the aqueous cleavage of the Ge-Ge bond of GeH2(GeH3)-GeH3 (a cluster model of germanium) by water (helped by HF), 3 further explicit waters, etchant at 1 mol/L, direct path with no adduct by LC-ωPBE-D3(BJ)/SMD//B3LYP-D4 (remark: this method missed its lab check; the change with temperature is unreliable; ωB97M-V's barriers for Ge and SiGe are far above those from measured etch rates) => log10 of the Eyring rate per bond in s⁻¹ (80 °C, 1 mol/L of etchant) -14.7
aqueous-phase HF attack cleaving the B–O linkage of a BF$_{2}$-OSi(OH)$_{3}$ cluster representing borosilicate glass, microsolvated by 3 extra waters, 1 mol/L etchant, associative route by PBE0-D3(BJ)/SMD//B3LYP-D4 (remark: this method missed its lab check; the change with temperature is unreliable; rough, as its top isn't a saddle) => log10 of the Eyring rate per bond in s⁻¹ (80 °C, 1 mol/L of etchant) -0.2
Si-O bond rupture in the SiGe-oxide model cluster SiF$_{3}$-OGe(OH)$_{3}$ by the F⁻ anion in aqueous media, microsolvated by 3 extra waters, 1 mol/L etchant, associative route by r2SCAN-D4/SMD//B3LYP-D4 (remark: this method missed its lab check; the change with temperature is unreliable) => log10 of the Eyring rate per bond in s⁻¹ (80 °C, 1 mol/L of etchant) 8.2
aqueous cleavage of the Si-N bond of Si(OSi(OH)3)(OH)2-NHSiH3 (a cluster model of nitride with silica on it) by water, associative route in pure H₂O, 3 explicit waters in addition to the reactants by PBE0-D3(BJ)/SMD//B3LYP-D4 (remark: this method missed its lab check; the change with temperature is unreliable; ωB97M-V's Si-N barriers are far below those from measured etch rates) => log10 of the Eyring rate per bond in s⁻¹ (80 °C, in pure water) 0.6, log10 of the Eyring rate per bond in s⁻¹ (160 °C, in pure water) 1.0
reaction of the SiO$_{2}$ model cluster Si(OSiH$_{3}$)$_{2}$(OH)-OSiH$_{3}$ with HF$_{2}$⁻ and NH$_{4}$⁺ in water that breaks the Si–O bond, explicit solvation by 3 extra waters, 1 molar etchant in preassociated form, associative channel by LC-ωPBE-D3(BJ)/SMD//B3LYP-D4 (remark: this method missed its lab check; the change with temperature is unreliable) => log10 of the Eyring rate per bond in s⁻¹ (80 °C, 1 mol/L of preassociated etchant) 2.0
the aqueous cleavage of the Si-N bond of Si(NH2)2(OH)-NHSiH3 (a cluster model of silicon nitride) by water, 3 further explicit waters, in pure water, associative path by r2SCAN-D4/SMD//B3LYP-D4 (remark: this method missed its lab check; the change with temperature is unreliable; ωB97M-V's Si-N barriers are far below those from measured etch rates) => log10 of the Eyring rate per bond in s⁻¹ (80 °C, in pure water) 3.8, log10 of the Eyring rate per bond in s⁻¹ (160 °C, in pure water) 4.1
cleavage of the Si-N bond in Si(NHSiH$_{3}$)$_{3}$-NH$_{2}$ (Si3N4 cluster model) by aqueous HF in the presence of H$_{3}$PO$_{4}$, explicit solvation by 3 extra waters, 1 molar etchant in preassociated form, associative channel by LC-ωPBE-D3(BJ)/SMD//B3LYP-D4 (remark: this method missed its lab check; the change with temperature is unreliable; ωB97M-V's Si-N barriers are far below those from measured etch rates) => log10 of the Eyring rate per bond in s⁻¹ (80 °C, 1 mol/L of preassociated etchant) 2.2, log10 of the Eyring rate per bond in s⁻¹ (160 °C, 1 mol/L of preassociated etchant) 4.3
the aqueous cleavage of the Si-N bond of Si(NHSiH3)3-NH2 (a cluster model of silicon nitride) by water (helped by F⁻), 3 further explicit waters, etchant at 1 mol/L, associative path by ωB97M-V/C-PCM//B3LYP-D4 (remark: this method missed its lab check; the change with temperature is unreliable; ωB97M-V's Si-N barriers are far below those from measured etch rates) => log10 of the Eyring rate per bond in s⁻¹ (80 °C, 1 mol/L of etchant) -5.1